Computed values

Within r²SCAN, RhRuMgPu [F4̄3m, cubic] is found to have an ε2^inter(3 eV) of 18 and an ε2^inter(5 eV) of 9.9.

Within r²SCAN, GaRhCoTi [F4̄3m, cubic] is found to have an ε2^inter(0.5 eV) of 35, an ε2^inter(0.75 eV) of 21, an ε2^inter(1 eV) of 15, an ε2^inter(1.25 eV) of 16, an ε2^inter(1.5 eV) of 18 and an ε2^inter(2 eV) of 17.

CaAg4In8 [I4/mmm] was studied in r²SCAN, where its ε2^inter(0.5 eV) equals 105, its ε2^inter(0.75 eV) equals 106, its ε2^inter(1 eV) equals 92, its ε2^inter(1.25 eV) equals 55, its ε2^inter(1.5 eV) equals 38 and its ε2^inter(2 eV) equals 22.

TaTe₃ [Cmcm, orthorhombic] was studied in r2SCAN+rVV10, where its ε2^inter(3 eV) equals 15 and its ε2^inter(5 eV) equals 11.

ZrHfO [P2₁/c, monoclinic] was studied in r²SCAN, where its ε2^inter(3 eV) equals 14 and its ε2^inter(5 eV) equals 8.7.

Within r²SCAN, Ca2AuGa3Al4 [P-4m2] is found to have an ε2^inter(0.5 eV) of 38, an ε2^inter(0.75 eV) of 24, an ε2^inter(1 eV) of 25, an ε2^inter(1.25 eV) of 18, an ε2^inter(1.5 eV) of 25 and an ε2^inter(2 eV) of 25.

RhTa₅ [Cmmm, orthorhombic] was studied in r²SCAN, where its ε2^inter(3 eV) equals 16 and its ε2^inter(5 eV) equals 13.

Within r2SCAN+rVV10, NbTe₃ [P2₁/m, monoclinic] is found to have an ε2^inter(3 eV) of 19 and an ε2^inter(5 eV) of 8.7.

Within r²SCAN, PtCaAs₂ [P2/m, monoclinic] is found to have an ε2^inter(0.5 eV) of 2.5, an ε2^inter(0.75 eV) of 3.7, an ε2^inter(1 eV) of 4.9, an ε2^inter(1.25 eV) of 9.6, an ε2^inter(1.5 eV) of 19 and an ε2^inter(2 eV) of 13.

AuPtPd [P3m1, trigonal] was studied in r²SCAN, where its ε2^inter(0.5 eV) equals 96, its ε2^inter(0.75 eV) equals 57, its ε2^inter(1 eV) equals 43, its ε2^inter(1.25 eV) equals 34, its ε2^inter(1.5 eV) equals 26 and its ε2^inter(2 eV) equals 18.

Cu₂ScAs₂ [P3̄m1, trigonal] was studied in r²SCAN, where its ε2^inter(3 eV) equals 13 and its ε2^inter(5 eV) equals 5.7.

Au4InGe [C2/m] was studied in r²SCAN, where its ε2^inter(3 eV) equals 10 and its ε2^inter(5 eV) equals 5.0.